DFT results

DFT-r2SCAN gives C on Al's site in AlSb in F-43m (charge +1) a distance from C to Sb (the 4 nearest Sb) of 2.32 Å and a stretching force constant between C and Sb (the 4 nearest Sb) of 4.0 eV/Å².